Computed values

Within r²SCAN, W substituting for Hf complexed with the Hf vacancy (W_Hf–V_Hf) in monoclinic HfO2 in No. 14 (remark: W_Hf–v_Hf can rearrange into a lower defect) is found to have a metastable E(−1/−2) - E_VBM of 0.73 eV.